Computed values

According to VASP (PBEsol with hybrid band edges), CuGaSe₂:Li ([Li] = 10^18.5 cm⁻³, growth temperature 650 °C, anion share 1, Cu share 0.75) has a log10 hole carrier concentration (cm-3) of 17.71, an acceptor energy level of 0.0408 eV, a log₁₀ of the charge carried by compensating defects in e per cm³ of 20.23 and a supersaturation (μ − μ_sat) of -0.608 eV.

According to r2SCAN, tetragonal As₂Cs₂O₈Th (space group I4₁/amd, no. 141) has a magnetization M of 0.00 μ_B/atom.

According to HSE06, the Si(111) surface with 2/3 ML of H and 1/3 ML of I at a strain of +0.5% has a surface electron affinity of 4.31 eV.

At the r2SCAN level, tetragonal AlAs₈Si₅ (space group P4̄2m, no. 111) shows a magnetization M of 0.00 μ_B/atom.

According to r2SCAN+rVV10, LuAgTe2 (space group R-3m) has an atomic volume of 28.0 A^3/atom.

According to PBE, the (001) surface of tetragonal Ag₂Al₂Ba (space group I4/mmm, no. 139) has a work function of 1.85 eV.

At the r2SCAN level, the (0001) surface of rhombohedral Ca₂Ir₃Si (space group R3̄m, no. 166) (another termination) shows a surface energy σ of 1.27 J/m².

At the r2SCAN level, GdNiAl (space group P-62m) (remark: the magnetic order is undecided) shows a magnetization M of 2.45 μ_B/atom.

At the r2SCAN+rVV10 level, 3R-CCl₂Lu₂ shows a sliding energy barrier of 1.12 meV Å⁻².

At the r2SCAN level, a neutral O vacancy in SrGa4O7 (space group C2/c) shows a vacancy-induced change in total magnetic moment of 0.00 Bohr magnetons.

According to r2SCAN, orthorhombic CdF₇HfTl (space group Cmcm, no. 63) has a crystallographic density D_x of 6.53 g/cc, an energy relative to competing phases of -1 meV per atom and a cohesive energy per atom of 4.78 eV/atom.

According to PBE, ZrTe5 (space group Cmcm) has a ΔH_f of -0.51 eV/atom.